First-principles data

Q: What does PBEsol give for Sc2MgO4 in R3m, no. 160 (under 10 GPa)?
A: The lowest optical-branch frequency at the BZ center (negative for an imaginary mode) is 109.5 cm-1, the mean clamped-ion dielectric constant is 4.164, the long-wavelength refractive index n∞ averaged over polarisation directions is 2.041 and the refractive index difference ne − no is -0.053.

Q: What does PBEsol give for TaCuCoAl in P4mm, no. 99?
A: The incompressibility is 188 GPa.

Q: What does PBEsol give for Cr4ZnSnC2 in P-6m2?
A: The ρ is 7.460 g/cm³, the average nearest-neighbor distance is 2.149 Å, the cell parameter a is 2.926 Å, the cell length c is 12.49 Å and the average distance from the Sn site to its 12 nearest neighbors is 2.854 Å.

Q: What does HSE06 give for a two-dimensional crystal of BiSbS3?
A: The ionization potential is 6.38 eV.